At the PBEsol on HSE06 geometries level, the point defect Cd_Zr in monoclinic zirconium(IV) oxide (P2₁/c, monoclinic) (charge -1, spin 1/2, about C1 symmetry, nucleus: Zr with 7 O at 1.99 to 2.32 Å, 4.71 Å from the atom with the most spin) (remark: this charge is never the stable one) shows a quadrupole coupling eQVzz/h of ⁹¹Zr of -18.4 MHz and a net spin on the atom (in its Voronoi cell) of 0.003 electrons. At the DD-PBE0 on HSE06 geometries level, v_O–Sc_Hf in ordered Hf₀.₅Zr₀.₅O₂ (Pc, monoclinic) (polar orthorhombic phase, Hf and Zr in alternate (001) planes, charge 0, spin 1/2, on the O site with 2 Hf and 1 Zr at a mean 2.11 Å, about C1 symmetry, nucleus: Zr with 7 O at 2.04 to 2.28 Å, 3.54 Å from the atom with the most spin) shows a quadrupole coupling eQVzz/h of ⁹¹Zr of 23.0 MHz and a net spin on the atom (in its Voronoi cell) of 0.006 electrons.